{"formula": "amorphous SiO2 with 4.1 OH per nm²", "case": "reaction Mo(CO)6 → Mo(CO)5* + CO at a full inhibitor layer of trimethoxy(phenyl)silane (bound by SiPh(OMe)3 + H* → SiC8H11O2* + CH4O; 2.1 per nm²), less one molecule per cell,, 1.45 nm² cell", "xc": "ωB97M-V//r²SCAN+rVV10", "remark": "not checked against measurements; one patch of a glass that a learned potential made; the reference layer relaxed to a lower form; the slab has a lower form", "apparent activation energy relative to the separated reactants [eV]": 0.49, "activation barrier from the adsorbed state [eV]": 1.25, "transition-state destabilization by the inhibitor (positive if raised), inhibited minus uninhibited surface at their respective best sites [eV]": 0.27, "reaction energy with the products still adsorbed, referenced to the separated reactants [eV]": -0.01, "ΔE, separated reactants → separated products [eV]": 0.12}